clean Mo(110), surface Mo atom (bonded to 10 Mo, and to 2 N and Mo of the adsorbate; 0.2 Å above the adsorbate-free surface's top heavy atom) beside reacted Mo(NtBu)2(NMe2)2 (split into C10H24MoN3 (on Mo) and C2H6N (on Mo)), at a coverage of 0.65/nm²
functional: RPBE ΔSCF on r²SCAN+rVV10 geometries
remark: its lab check passed, but had no case like this; other products may be lower
Mo 3d5/2 XPS peak position on a Fermi-referenced binding-energy scale calibrated with one measured line: 227.90 eV
binding energy offset of the molybdenum 3d5/2 photoemission peak from the substrate's own peak: 0.01 eV

bare W(110), Mo atom (in Cl3Mo; bonded to 3 Cl, and to 4 W of the surface) of the adsorbed product of the step MoCl4* → MoCl3* + Cl* (earlier: MoCl5 dissociates at its bond to Cl), coverage 0.88 per nm²
functional: r²SCAN ΔSCF on r²SCAN+rVV10 geometries
remark: its lab check passed, but had no case like this; its calibration, in a metal, may not carry over; the product may have lower forms; less sure for a transition metal in a compound
Mo 3d5/2 XPS peak position on a Fermi-referenced binding-energy scale calibrated with one measured line: 227.62 eV

monoclinic HfO2(010) between Mo(110) electrodes, Mo atom (bonded to 14 Mo at 2.67 to 3.19 Å; 4.4 Å into the electrode from the electrode's outer plane) in a stack
functional: r²SCAN ΔSCF
remark: atoms' shifts narrowly missed their lab check; one small model of the interface
Fermi-level-referenced Mo 3d5/2 binding energy (calibrated with one measured line): 228.13 eV
ΔEB(Mo 3d) relative to the mean line inside the electrode: -0.01 eV

bare Ru(0001), Mo atom (bonded to 6 F, and to Ru of the surface) of intact adsorbed MoF6, coverage 0.99 per nm²
functional: r²SCAN ΔSCF on r²SCAN+rVV10 geometries
remark: its lab check passed, but had no case like this; its calibration, in a metal, may not carry over; at best metastable, as a reacted form is lower; less sure for a transition metal in a compound
Mo 3d5/2 XPS peak position on a Fermi-referenced binding-energy scale calibrated with one measured line: 230.41 eV

clean Al(111), Mo atom (in Cl2MoO; bonded to O and 2 Cl, and to 3 Al of the surface) of the adsorbed product of the step MoO2Cl2 → MoOCl2* + O*, at a coverage of 0.91/nm²
functional: PBEsol ΔSCF on r²SCAN+rVV10 geometries
remark: its lab check passed, but had no case like this; its calibration, in a metal, may not carry over; the product may have lower forms; about the mean of a spin-split line; less sure for a transition metal in a compound
Mo 3d5/2 XPS peak position on a Fermi-referenced binding-energy scale calibrated with one measured line: 228.18 eV